Calculated properties

rev-vdW-DF2 gives the reaction RhO(Cp)* → Rh(Cp)* + O* on Rh(211) (remark: the barrier may be far too high, as the path may not begin at the reactant's lowest pose) a stretched Rh-O bond length in the TS geometry (bond breaking) of 2.38 Å, a ν$_{imag}$ of the transition state (magnitude, slab frozen) of 157 cm-1, a net QTAIM charge on the adsorbate in the transition state of -0.68 e and a zero-point energy correction to the forward activation energy of 0.00 eV.